Computed values

| Compound | Space group | Case | experimental value | Functional | Remark | Result |
|---|---|---|---|---|---|---|
| H-LaBO3 | P21/m | (010) surface, 10.3 Å film | - | HSE06@PBE | - | conduction band minimum below the vacuum level 1.26 eV |
| Sc2YInAl2N6 | P1 | neutral Y-on-Sc antisite (site 2 of 2), 36-atom cell | - | PBE | - | calculated largest spacing between adjacent energy levels near the Fermi level 2.468 eV; calculated HOMO-LUMO gap 2.468 eV |
| Ge1 P6 Si5 | - | ultrathin sheet | - | PBEsol | doubtful: the result may have an error that comes from the set-up or the analysis | conduction band minimum below the vacuum level 4.04 eV |
| Sb2 Se2 Te1 | - | silicon atom occupying an antimony lattice site (next to 6 Se) in a sheet, in-plane strain εxx = εyy = -1.6%, 12.5% Si | - | PW91 | doubtful | total spin magnetic moment of the cell 0.314 μ_B; highest spin magnetic moment among all atomic sites 0.049 μ_B |
| Ba5 K1 Rb1 Sr1 | Amm2, no. 38 | - | - | PBEsol | - | volume per atom 61.9 A^3/atom |
| Pt2 S2 Se4 Sn1 | C2, no. 5 | ultrathin sheet, 2 ML | - | rev-vdW-DF2 | - | conduction band minimum below the vacuum level 4.75 eV |
| fcc Cu | - | (001) surface plane, 8.9 Å thick layer | Cu (fcc, Fm-3m): mean surface energy = 1.7 J/m² | WC | doubtful: it includes the strain energy of another functional's geometry | γ_surf 1.80 J m⁻² |
| N2 V1 W1 | Imm2, no. 44 | (100) surface plane, 5.6 Å thick layer | - | vdW-DF-C09 | - | workfunction 4.34 eV |
| Sb2 Se3 | Pnma, no. 62 | ultrathin sheet, 3 ML | bulk Sb2 Se3 (Pnma): band gap = 1.2 eV (300 K) | HSE06@PBE | - | calculated band gap 1.23 eV |
| Mo1 Ta1 Te4 | P-6m2, no. 187 | neutral tellurium monovacancy (next to 3 Mo), 24-atom simulation cell | - | rev-vdW-DF2 | - | average outward displacement of the defect's nearest neighbors -0.049 Å; maximum atomic displacement in the host lattice 0.093 Å |
| La2SnS5 | Pbam | (100) surface, 4.0 Å film | - | PBE | - | conduction band minimum below the vacuum level 4.96 eV |
| As2 Li2 Mg3 Se1 | P4/mmm, no. 123 | antimony atom occupying a magnesium lattice site (9-fold site), 16.7% Sb doping | - | r²SCAN | doubtful | density of states within about 0.4 eV of the Fermi energy 0.114 states/eV per atom |
| Ga3 Ni2 | P-3m1, no. 164 | - | - | r²SCAN | - | calculated band gap 0.00 eV |
| Ta | Im-3m, no. 229 | - | - | r²SCAN | - | density of states within about 0.4 eV of the Fermi energy 1.239 states/eV per atom |
| S2 V1 | - | hafnium atom occupying a vanadium lattice site in a sheet, substitution level 1/12 | - | r²SCAN | doubtful | workfunction 5.59 eV |
| Al6 La1 Y1 | P-6m2, no. 187 | - | - | PBEsol | - | density of states within about 0.2 eV of the Fermi energy 0.335 states/eV per atom |
| Nb2Mo2CN3 | P3m1 | neutral Mo vacancy (next to 6 N), 32-atom cell | - | PBE | - | density of states within about 0.4 eV of the Fermi energy 0.365 states/eV per atom |
| Pt1 S8 Sn2 V1 | P2, no. 3 | ultrathin sheet, 2 ML | - | vdW-DF2 | doubtful: the cells may differ in a second way, such as a distortion that only some of them made, so their differences needn't come from the stated change | workfunction 6.19 eV |
| Ge1 O8 Sn3 | Immm, no. 71 | arsenic atom occupying an oxygen lattice site (site 3 of 3), substitution level 1/16 | - | r2SCAN+D3(BJ) | doubtful | total spin magnetic moment of the cell 0.406 μ_B; highest spin magnetic moment among all atomic sites 0.061 μ_B |
| In8SeS5 | P2/m | - | - | SevenNet-0 (machine-learned potential) | doubtful: it relaxed to a cell whose proportions differ from the given one's by over 8% | compression modulus 24 GPa |
| Heusler MnCo2Si | Fm-3m | (110) surface, 3.9 Å film | - | PBE | doubtful: it includes the strain energy of another functional's geometry | γ_surf 2.34 J m⁻² |
| Pb1 Ti3 | P6₃/mmc, no. 194 | (0001) surface plane, 9.4 Å thick layer | - | PBE | doubtful: it includes the strain energy of another functional's geometry | γ_surf 1.30 J m⁻² |
| hcp Ni | P63/mmc | (0001) surface, 10.2 Å film | Ni (Fm-3m): mean surface energy = 2.28 J/m² (crystal-vapor) | PBEsol | doubtful: it includes the strain energy of another functional's geometry | γ_surf 2.23 J m⁻² |
| Hf2ZrSe3Te3 | - | As substituting for Te (site 1 of 3) in a sheet, 16.7% As | - | r²SCAN | - | density of states within about 0.4 eV of the Fermi energy 0.154 states/eV per atom |
| Zr4Nb2CN5 | P3m1 | far pair | - | r²SCAN | - | minimum distance between the two carbon atoms 4.550 Å |
| L21 TiCo₂Mn | - | (110) surface plane, 8.3 Å thick layer | - | r²SCAN | doubtful: it includes the strain energy of another functional's geometry | γ_surf 2.57 J m⁻² |
| Mg2 O3 Zn1 | P-3m1, no. 164 | neutral magnesium monovacancy, 24-atom simulation cell | - | PBE | - | calculated largest spacing between adjacent energy levels near the Fermi level 2.830 eV; calculated HOMO-LUMO gap 0.000 eV |
| C5 Si4 Sn1 | R3m, no. 160 | neutral silicon monovacancy (site 1 of 4), 30-atom simulation cell | - | r2SCAN+rVV10 | doubtful: the moment doesn't fit the electron count, so bands are partly filled on this k-mesh | total spin magnetic moment of the cell 1.131 μ_B; highest spin magnetic moment among all atomic sites 0.267 μ_B |
| AlN | - | sheet | - | HSE03 | - | conduction band minimum below the vacuum level 2.18 eV |
| In2PAs | P213 | (001) surface, 3.7 Å film | - | PBE | - | ionization energy 5.41 eV |
| Ge2 S1 Se1 | - | ultrathin sheet | - | HSEsol | - | ionization energy 4.58 eV |
| Sn3Ge2Si | P3m1 | Al substituting for Sn (next to 3 Ge and 1 Sn), 1 in 12 | - | PBE | - | ΔE_sub 0.12 eV |